First-principles data

| formula | symmetry | case | method | remark | result |
|---|---|---|---|---|---|
| polar orthorhombic (Pca21) HfO2 with Gd on 6.25% of the cation sites and F on 3.12% of the anion sites | - | stress-free, one quasi-random Hf30Gd2O62F2 cell, uniform polarization reversal with the polar and spacer layers swapping roles | r2SCAN | the same calculation in r2SCAN+rVV10 missed its lab check; another path to the same state is lower; real films switch at far lower fields | homogeneous-switching coercive field from the path's steepest slope, forward 17.4 MV/cm; intrinsic coercive field for backward switching, from the steepest slope of the energy path 8.8 MV/cm |
| RuOF4(a) → RuF4(a) + O(a) on the Ru(0001) surface with a preadsorbed oxygen density of 9.8 atoms/nm² | - | in-plane cell area 1.02 nm² | r2SCAN+rVV10//rev-vdW-DF2 | the same calculation in rev-vdW-DF2 missed its lab check on clean surfaces' barriers | TS energy vs. gas-phase reactant -2.29 eV; change in apparent activation energy relative to the clean surface, both measured from the gas phase 3.09 eV |
| amorphous indium gallium oxide with an atomic In:Ga ratio of 1:1 | - | O atom (neighbours Ga at 1.84 Å (which has 4 O), Ga at 1.86 Å (4 O), In at 2.16 Å (5 O); 3.61 Å from the defect) at an O vacancy (charge +2; the missing O was bonded to 1 In and 2 Ga; nearest metals Ga at 1.8 Å, In at 1.9 Å, Ga at 2.9 Å, Ga at 3.2 Å and In at 3.7 Å) | r2SCAN with half a core hole | such values missed their lab check; a learned potential made the glass | shift in the O K-edge absorption threshold with respect to the same atom without the defect 0.78 eV; shift in the center of gravity of the O K-edge absorption relative to the same atom without the defect -0.07 eV |
| quartz (silicon(IV) oxide) | P3_221 | oxygen-site vacancy next to magnesium on the silicon site, total magnetic moment 1 μB for q = -1 and 0 μB for q = -2, metastable configuration at q = -2 | HSE06 | - | ε(-1/-2) − E_v 5.29 eV; E_c − ε(-1/-2) 2.53 eV |
| hafnium(IV) silicate | I4_1/amd | iron on the hafnium site, charge 0, spin 3, about C1 symmetry, nucleus: O with 1 Si at 1.63 Å, 1 Fe at 1.99 Å and 1 Hf at 2.23 Å, 1.99 Å from the atom with the most spin, mean of 2 alike | r2SCAN on HSE06 geometries | the ground state is unsure | ∫(ρ↑ − ρ↓) dV over the atom's Voronoi cell 0.105 electrons |
| dissociation of adsorbed IrCl(CO)3 into adsorbed Ir(CO)3 and Cl on B-precovered Ir(111) (21.3 B atoms per nm²) | - | in-plane cell area 1.03 nm² | harmonic transition-state theory on rev-vdW-DF2 | this method missed its lab check on clean surfaces' barriers; the surface itself rearranges; the layer rearranges into a higher form than its reference, and a lower one may exist; the search may have missed a lower arrangement of the layer; no saddle, as the path falls straight to the products; may be too fast, as any rise to the separated fragments isn't counted | common logarithm of the reaction probability per molecule striking the surface from the gas at 300 °C 0.0 |
| monoclinic (P21/c) HfO2 with Ti on 12.5% of the cation sites | - | clamped to the polar phase's (111) plane at +2% biaxial strain, in its own lowest orientation, one quasi-random Hf28Ti4O64 cell | r2SCAN | not checked against measurements | energy relative to the polar orthorhombic Pca2_1 film -15.3 meV per formula unit |
| the gas-phase protolysis TaH3Cp2 + CH3SH → TaH3(CH3S)Cp + CpH | - | - | transition-state theory with Eckart tunneling on ωB97M-V//ωB97X-D3(BJ) | this method missed its lab check on rates; part of the path wasn't followed, so the barrier may be higher | common logarithm of the high-pressure limiting rate coefficient in cm³ molecule⁻¹ s⁻¹ at 100 °C -39.2; common logarithm of the high-pressure limiting rate coefficient in cm³ molecule⁻¹ s⁻¹ at 200 °C -33.9; common logarithm of the high-pressure limiting rate coefficient in cm³ molecule⁻¹ s⁻¹ at 300 °C -30.4; common logarithm of the high-pressure limiting rate coefficient in cm³ molecule⁻¹ s⁻¹ at 400 °C -28.0 |
| rhombohedral barium metatitanate | - | phosphorus interstitial | r2SCAN with HSE06 band edges | a lower state may be missing; an unsure finite-size correction; the host's gap is unsure | ε(+5/+3) − E_v 1.65 eV; E_c − ε(+5/+3) 2.31 eV |
| amorphous In-Ga-Zn oxide (In:Ga:Zn = 3:2:1) | - | O atom (of a hydroxyl; neighbours Ga at 1.93 Å (which has 4 O), In at 2.15 Å (5 O), In at 2.52 Å (6 O); H at 0.996 Å; 1.0 Å from the defect) at an O vacancy holding two H (charge +2; as one H on metal and a hydroxyl; the missing O was bonded to 3 In and 1 Ga; nearest metals In at 2.1 Å, In at 2.2 Å, Ga at 2.4 Å, In at 2.4 Å and Ga at 3.7 Å) | r2SCAN | not checked against measurements; a learned potential made the glass; without the cell's charged background, about 0.2 eV higher per unit of positive charge; with the core hole its sign may differ | initial-state O 1s core-level shift (CLS) from the mean O binding energy in the defect-free film 0.90 eV; initial-state O 1s core-level binding energy shift relative to the same atom in the defect-free structure 1.53 eV |
| SrF2(111) slab | - | reaction Sr* + 2 F* + 2 Ga(NMe2)3(g) → Sr vacancy + Sr(NMe2)2(g) + 2 GaF(NMe2)2(g) at a top Sr atom (originally bonded to 7 F), surface area of 1.29 nm² per cell | RPBE//r2SCAN+rVV10 | r2SCAN+rVV10 missed its lab check on which materials etch | overall reaction energy, normalized per atom removed 6.63 eV |
| amorphous In-Ga-Zn-O (In:Ga:Zn = 3:1:1) | - | O atom (of a hydroxyl; neighbours In at 2.12 Å (which has 6 O), In at 2.25 Å (5 O), In at 2.61 Å (6 O); H at 0.978 Å; 0.98 Å from the defect) at an O vacancy holding two H (charge +2; as one H on metal and a hydroxyl; the missing O was bonded to 1 In and 2 Ga; nearest metals Ga at 1.9 Å, Ga at 2.2 Å, In at 2.8 Å, In at 3.4 Å and In at 3.5 Å) | r2SCAN | such values missed their lab check; a learned potential made the glass | oxygen-17 quadrupolar coupling C_Q -5.19 MHz; asymmetry parameter of the nuclear quadrupole interaction 0.33 |
| Ru(acac)3 adsorbed on Si0.5Ge0.5(100)-(2×1), with one H on each dimer atom | - | coverage 0.41 × 10¹⁴ cm⁻², molecular state | r2SCAN+rVV10 | one random arrangement of the alloy | shortest nonbonded O···H distance between adsorbate O and surface H 2.49 Å; largest Δd(Ru-O) on adsorption 0.029 Å; largest change in C-C bond length on adsorption -0.015 Å; largest Δd(C-O) on adsorption -0.014 Å |
| Ta | Im-3m | Pd migration by the interstitial mechanism | RPBE on r2SCAN geometries | not checked against measurements; activation energies built on it missed their lab check | barrier to long-range 3D migration 0.14 eV |
| RhCl(CO) adsorbed on Si-terminated MnP-type RhSi(011) (axes b < a < c) precovered with 3.8 Cl per nm² | - | in-plane cell area 1.58 nm² | rev-vdW-DF2 | - | Bader charge on the adsorbate (net) -0.66 e; work function shift upon adsorption 0.08 eV; highest-frequency harmonic mode of the adsorbate 2016 1/cm |
| tetragonal (P42/nmc) ZrO2 with Y on 12.5% of the cation sites and compensating vacancies on 3.12% of the O sites | - | clamped to the polar phase's (001) plane at 0% biaxial strain, in its own lowest orientation, one quasi-random Zr28Y4O62 cell | r2SCAN+rVV10 | the tetragonal cell is distorted, and is tetragonal only on average | volume per cation site 34.44 Å3; mean in-plane stress (tensile positive) 3.2 GPa |
| cubic zinc monoselenide | - | tin on the zinc site, in the q = 0 charge state | r2SCAN | - | q_Bader(Se) averaged over 4 atoms 2.8 Å from the defect center -0.83 e; q_Bader(Zn) averaged over 3 atoms 4.0 Å from the defect center 0.80 e; q_Bader(Zn) averaged over 8 atoms 4.1 Å from the defect center 0.80 e; q_Bader(Se) averaged over 3 atoms 4.6 Å from the defect center -0.80 e; atoms-in-molecules (AIM) charge of one selenium atom 4.7 Å from the defect's center -0.80 e |
| single Si vacancy in the near-interface region of Al2O3 on (001)-oriented Si | - | 8.6 Å inside the Si from Si/Al2O3 interface 1 (top (001) face of Si), site with 4 bonds to Si | HSE06 | one site in one model; a nearby site is lower; a lower state of another sort isn't counted; the defect moves or rebonds away from this site; this method missed its lab check; includes rebonding | optical (vertical) transition level ε_opt(0→-1) above the valence band edge of Si 0.95 eV; lattice relaxation energy following the vertical 0 → -1 transition 0.29 eV; optical (vertical) transition level ε_opt(-1→0) above the valence band edge of Si 0.33 eV; lattice relaxation energy following the vertical -1 → 0 transition 0.34 eV; ΔQ (0/-1) 9.1 amu^½ Å |
| h-boron nitride | P6_3/mmc | aluminum on the boron site, at the measured lattice, charge -1, spin 1/2, about Cs symmetry, nucleus: B with 3 N at 1.49 to 1.50 Å, with the most spin | HSE06 | this charge is never the stable one; in a test radical the isotropic part was over 25% off the all-electron value | A(¹¹B) principal value (smallest in magnitude) 28.0 MHz; boron-11 HFC principal value (second largest in magnitude) 28.1 MHz; principal ¹¹B hyperfine coupling constant with the largest absolute value 90.1 MHz; core-polarization contribution to the ¹¹B isotropic hyperfine coupling constant -24.8 MHz |
| amorphous indium zinc oxide with an atomic In:Zn ratio of 1:5 | - | O atom (neighbours Zn at 1.99 Å (which has 4 O), Zn at 2.02 Å (4 O), Zn at 2.02 Å (4 O), In at 2.21 Å (5 O); 2.44 Å from the defect) at an O vacancy (charge +2; the missing O was bonded to 2 In and 2 Zn; nearest metals Zn at 2.0 Å, In at 2.4 Å, Zn at 2.6 Å, In at 2.9 Å and Zn at 3.3 Å), 1 eV smearing, energy calibration from the experimental ZnO peak position | r2SCAN with half a core hole | such values missed their lab check; a learned potential made the glass | oxygen K-edge photoabsorption onset (defined by σ reaching 0.25 Mb) 530.93 eV; normalized first moment of the O K-edge XAS spectrum over 528–548 eV 538.64 eV; oxygen K-edge absorption peak energy (1st of 4 peaks) 532.0 eV; O K-edge photoabsorption peak location (no. 2 of 4) 534.6 eV; O K-edge XANES peak position (peak 3 of 4) 539.0 eV; energy of the 4th of 4 peaks in the oxygen K-edge X-ray absorption spectrum 546.0 eV |
| zinc-blende gallium monoarsenide | - | zinc on the gallium site next to silicon on the gallium site, charge 0, Cs symmetry, local vibrational mode: the 2nd highest of 3 | PBEsol at r2SCAN's lattice | - | harmonic vibrational frequency (64-site supercell, single k-point) 367 1/cm |
| CH3CH(CH3)OH* → CH3CH(CH2)OH* + H* on Rh(111) with 2.5 Me-amd per nm² | - | 1.57 nm² cell, Me-amd: N,N'-dimethylacetamidinate | r2SCAN+rVV10//rev-vdW-DF2 | the same calculation in rev-vdW-DF2 missed its lab check on clean surfaces' barriers; any barrier to entering the layer is left out; the slab's lower magnetic state isn't used | TS energy vs. gas-phase reactant -0.22 eV |
| wurtzite aluminium nitride | - | scandium on the aluminum site next to hafnium on the aluminum site, charge -1, spin 1, about Cs symmetry, nucleus: Al with 4 N at 1.84 to 1.89 Å, 3.24 Å from the atom with the most spin, mean of 2 alike | PBEsol on HSE06 geometries | - | e²qQ/h of ²⁷Al 2.58 MHz; ∫(ρ↑ − ρ↓) dV over the atom's Voronoi cell 0.013 electrons |
| am-Ta2O5 with a surface OH concentration of 4.7 per nm² | - | O atom (bonded to H and C; donating an H bond to O) of intact adsorbed acetic acid, areal coverage of 0.79 per square nanometer | r2SCAN ΔSCF on r2SCAN+rVV10 geometries | not checked against measurements; one small patch, and a learned potential made the glass; the surface is metastable, as it has a lower form; at best metastable, as a reacted form is lower | O 1s core-level shift (CLS) from the O with H and C as bonded neighbors in an isolated AcOH molecule -1.47 eV; initial-state O 1s core-level shift vs. O bonded to H and C in gas-phase AcOH 0.26 eV; O 1s CLS final-state component relative to gas-phase AcOH O bound to H and C -1.73 eV |